First-principles data

hybrid DFT (HSE06) predicts that HfVSi2O7 (space group C2) has a high-frequency relative permittivity of 3.21, a refraction index of 1.79, a Δn of 0.051, a reflectivity below the band gap of 0.080 and an electronic polarisability of 13.0 Å³ per formula unit.

DFT (r2SCAN) predicts that Ba6PtRu2O12Cl2 (space group P-3m1) (at 300 K) has a frequency below which phonons contribute 50% of κL of 44 cm^-1 and a frequency below which phonons contribute 90% of κL of 348 cm^-1.

DFT (r2SCAN) gives Ca2BiNbO6 (space group Cmc21) a NLO coefficient d_powder of 1.50 pm/V, a max. d_SHG (all polarizations parallel) of 2.77 pm/V and a nonlinear optical Miller delta δM of 0.068 pm/V.

r²SCAN + spin-orbit coupling gives n-type carriers in ilmenite MgTiO3 (remark: The electrons are so heavy that they may hop rather than move in bands, which the calculation assumes) a maximum S²σ/τ at room temperature of 28 ×10¹⁰ W/(m K² s), a maximum S²σ/τ at 600 K of 33 ×10¹⁰ W/(m K² s) and a maximum S²σ/τ at 900 K of 32 ×10¹⁰ W/(m K² s).